DFT results

a vacancy of N at the 180° domain wall on (21-30) in wurtzite GaN (an IDB* with a kink every 2½ cells, whose step moves those kinks, charge +1, one defect per 87 Å² of wall) was studied in r²SCAN on r²SCAN+rVV10 geometries (remark: not checked against measurements), where its barrier for the same area of wall without the defect equals 1.135 eV.